Simulation summary

Rb$_5$Cr$_2$S$_6$ (C2/c); r²SCAN+rVV10; enthalpy of formation: -1.19 eV atom⁻¹
Sr4AlTaO8 (Cmmm); r2SCAN; enthalpy of formation: -3.27 eV atom⁻¹